First-principles data

compound  symmetry  method  remark  net magnetic moment μ [μB per atom]
GeSbSe  C2/m, No. 12  r2SCAN+rVV10  -  0.00
SnNi15Hf4  P4/mmm, No. 123  r2SCAN  -  0.00
TiHf5O12  P1, No. 1  r2SCAN  -  0.00
In2Mo2HfC2  P6_3/mmc, No. 194  r2SCAN  the magnetic order is undecided  0.03
ZrZnCs2Se4  Fddd, No. 70  r2SCAN+rVV10  -  0.00
Cd8Hg22GdLiS32  P-42m, No. 111  r2SCAN  the magnetic order is undecided  0.11
ZrBa2Si2  Ibam, No. 72  r2SCAN+rVV10  -  0.00
CuScHfGe2Se6  Pmn21  r2SCAN+D4  -  0.00